According to r²SCAN+U+rVV10, BrCl4CoGa (#2) has a barycentre of the filled part of the Br 4p band referenced to the valence band edge Ev of -1.71 eV, a 3p-projected electron count per Cl site in the occupied bands of 5.4 and a barycentre of the filled part of the Cl 3p band referenced to the valence band edge Ev of -2.25 eV.
According to r²SCAN+U, Cl6KLaPu (#163) has an EFG tensor eigenvalue Vzz for K of 0.33 ×10²¹ V/m², an asymmetry parameter of the electric field gradient at K of 0.00, an abs(CQ) for K of 0.480 MHz, a highest K NQR frequency of 0.240 MHz, an EFG tensor eigenvalue Vzz for La of 3.83 ×10²¹ V/m² and an asymmetry parameter of the electric field gradient at La of 0.00.
At the DFT-r2SCAN level, Ca3CoGa3 (C2/m) shows a V/N of 23.1 A^3/atom.
According to r²SCAN+U+rVV10, Br4FeRb (#11) has a 4p-projected electron count per Rb site in the occupied bands of 6.0, a barycentre of the filled part of the Rb 4p band referenced to the valence band edge Ev of -9.07 eV, a 3d-projected electron count per Fe site in the occupied bands of 5.9, a barycentre of the filled part of the Fe 3d band referenced to the valence band edge Ev of -5.32 eV, a 4p-projected electron count per Br site in the occupied bands of 5.5 and a barycentre of the filled part of the Br 4p band referenced to the valence band edge Ev of -1.23 eV.
At the DFT-r2SCAN level, Cu2FeGeSe4 (I-42m) shows a linear pressure coefficient of Eg of 7.2 meV/GPa, a calculated bandgap volume deformation potential αV of -0.49 eV, a calculated slope of the minimum direct gap vs. ln(V/V0) of -1.39 eV, a fractional change in magnetic moment per fractional change in volume of 0.18 and a modulus of hydrostatic compression of 68.1 GPa.
At the r²SCAN+U level, O3-NaCrO2 (R-3m) shows a Weiss temperature of -118 K. Experiment gives it a Curie-Weiss temperature of -290 K.
At the r²SCAN+rVV10 level, Ba3Bi2N2Sr3 (#194) shows a shear modulus of 31.6 GPa, a Young's modulus E of 74.8 GPa, a negative ratio of transverse to axial strain of 0.18, a ρ_calc of 6.06 g/cc, a modulus of hydrostatic compression of 39.3 GPa and a universal anisotropy factor AU of 0.02.
According to DFT-HSE06, SrLaCu2O5 (P4/mmm) has a calculated smallest direct band-gap energy Eg,dir of 1.70 eV.
At the DFT-r2SCAN level, S2SrY (#123) shows an absorption cross section per unit volume of a small sphere in water from 400 to 700 nm of 15 μm²/μm³ and an absorption cross section per unit volume of a small sphere in water from 700 to 1350 nm of 38 μm²/μm³.
According to DFT-r2SCAN, Al9BaPt (#194) has a bulk modulus B of 78 GPa.
At the DFT-r2SCAN level, AuIn2Pd9 (#123) shows a DOS at EF of 0.75 per eV per atom.
At the DFT-r2SCAN level, Ga2MgPt9 (#123) shows an absorption cross section per unit volume of a small sphere in water from 400 to 700 nm of 10 μm²/μm³ and an absorption cross section per unit volume of a small sphere in water from 700 to 1350 nm of 4.5 μm²/μm³.
According to DFT-r2SCAN, TiMn2 (P63/mmc) has a bulk modulus B of 87 GPa.
According to DFT-r2SCAN, Al5FeMn4 (#123) has a closest Fe–Al contact distance of 2.62 Å and a closest Mn–Al contact distance of 2.65 Å.
According to DFT-r2SCAN, AgF6Re (#148) has an in-plane (ab) electron effective mass of 11 m_e and a me*[001] of 11 m_e.
According to r²SCAN+rVV10, C28H30MnN4O8 (#2) has a closest Mn–O contact distance of 2.09 Å.